copper diffusion along the (11-22)[1-100] symmetric tilt grain boundary in hexagonal close-packed ruthenium by r2SCAN meta-GGA (remark: this method missed its lab check) -> migration energy of the Cu–vacancy pair on Ru sites along [1-100] 1.88 eV, migration energy of the Cu–vacancy pair on Ru sites along [11-2-3] 1.31 eV